- GaIn₃P₄ (I4̄2m, tetragonal), (100) surface plane, 8.7 Å thick film: MS-PBEl (remark: doubtful: it includes the strain energy of another functional's geometry) E_surf 0.90 J m-2
- ZrNi2Si2 (I4/mmm), (100) surface, 9.3 Å film: vdW-DF-cx (remark: doubtful: it includes the strain energy of another functional's geometry) E_surf 2.72 J m-2
- ZnAuLaAs₂ (P3m1, trigonal), (112̄0) surface plane, 6.5 Å thick film: vdW-DF3-opt1 (remark: doubtful: it includes the strain energy of another functional's geometry) E_surf 0.83 J m-2
- Cu₃Au (I4/mmm, tetragonal), (100) surface plane, 3.7 Å thick film: PET-MAD-S 1.6 (machine-learned potential) E_surf 1.56 J m-2
- V₃B₂ (P4/mbm, tetragonal), (101) surface plane, 9.2 Å thick film: GGA-PBEsol E_surf 4.19 J m-2
- SrAu3Sn3 (Pmmn), (001) surface, 9.5 Å film: GGA-PBEsol E_surf 0.59 J m-2
- GaIn₂Te₃ (I4/mmm, tetragonal), (100) surface plane, 6.4 Å thick film: MACE-MPA-0 (machine-learned potential) E_surf 0.28 J m-2
- SnAu₂Ba₂As (P6̄m2, hexagonal), (112̄0) surface plane, 6.9 Å thick film: MACE-MPA-0 (machine-learned potential) E_surf 0.57 J m-2
- Al₂InSc₂N₅ (Imm2, orthorhombic), (010) surface plane, 4.4 Å thick film: r²SCAN E_surf 1.07 J m-2
- SnCdNaKS₄ (I4̄, tetragonal), (100) surface plane, 17.4 Å thick film: HSE E_surf 0.31 J m-2
- SnPb₃S₂Se₂ (P4/mmm, tetragonal), (110) surface plane, 8.9 Å thick film: r²SCAN E_surf 0.29 J m-2
- zinc-blende AlAs (F-43m), (110) surface, 12.1 Å film: WC (remark: doubtful: it includes the strain energy of another functional's geometry) E_surf 0.81 J m-2
- Ba₂P (Fd3̄m, cubic), (001) surface plane, 16.4 Å thick film: r²SCAN E_surf 0.33 J m-2
- CoRuMgSi (F4̄3m, cubic), (110) surface plane, 12.3 Å thick film: vdW-DF-cx (remark: doubtful: it includes the strain energy of another functional's geometry) E_surf 2.12 J m-2
- VTiAs (P4/nmm, tetragonal), (100) surface plane, 10.6 Å thick film: GGA-PBEsol E_surf 2.22 J m-2
- RuNb₈ (I4/mmm, tetragonal), (101) surface plane, 12.3 Å thick film: PET-OMat-S (machine-learned potential) E_surf 2.38 J m-2